Computed values

Formula, Space group, System, Method, Remark, Result
TiZrNi2, Amm2, using the ScZrNi2 cell parameters, DFT (PBEsol), -, computed Eg 0.00 eV
CaSe2, I4/mcm, -, HSE06 hybrid DFT, -, computed Eg 1.28 eV
SrCaSc4O8, F-43m, (110) in-plane biaxial strain of +2.25%, DFT (PBEsol), -, lowest ω_opt(Γ) (< 0 if imaginary) 144.2 cm⁻¹
FeMn4, I4/m, at 12 gigapascals, r2SCAN meta-GGA, -, magnetization M 0.00 μB/atom
YAlF6, Fm-3m, (001) in-plane biaxial strain of +3%, BLYP, -, E_strain 19.96 meV per atom; average in-plane stress (σxx + σyy)/2 (tensile > 0) 6.025 GPa
La3Zn3SiGe2, R32, -, HSE06 hybrid DFT, -, volume 23.1 Å^3/atom
PdNO2Br6, Cmmm, at 1.5 GPa, HSE06+D3(BJ), -, DOS within ~0.2 eV of EF 0.395 states/eV per atom
HfTiGe4, Amm2, (001) in-plane biaxial strain of +2.4%, r2SCAN meta-GGA, without LO-TO splitting, highest optical phonon frequency at Γ 234 cm⁻¹
ScAlN2, P-4m2, (110) in-plane biaxial strain of +2%, PET-MAD-S 1.6+D3(BJ) (machine-learned potential), -, volume 12.4 Å^3/atom
CuGe2Sb3, Imm2, -, PET-MAD-S 1.6 (machine-learned potential), -, incompressibility 50 GPa
Mo2NiRh, Pmm2, -, r2SCAN meta-GGA, -, intrinsic resistivity at 300 K 16.5 μΩ·cm
Sc3InYN5, R3m, -, MS1, -, computed min. direct gap 1.761 eV
Sr2MgI6, C2/m, -, rVV10, -, volume 41.8 Å^3/atom
LaPd2Au2Ag, Imm2, -, DFT-LDA, -, computed Eg 0.00 eV
CuAu-ordered CuInS2, P-4m2, (001) in-plane biaxial strain of -1%, BEEF-vdW, -, lowest ω_opt(Γ) (< 0 if imaginary) 62.08 cm⁻¹
YRuSi, P4/nmm, on the lattice of YNiSi, HSE06 hybrid DFT, -, DOS within ~0.2 eV of EF 0.485 states/eV per atom